At the r2SCAN level, the (11-20) surface of tristrontium tungstate (Sr3WO6) (R-3) shows a surface energy of 0.87 J/m2.